DFT results

1. GeSi3 in P-4m2, Ti_Ge, chemically ordered alloy: HSE Ti dopant offset from the lattice site at q = 0 0.07 Å, shortest Ti–Si bond length, q = -1 2.50 Å, Ti dopant offset from the lattice site at q = -1 0.04 Å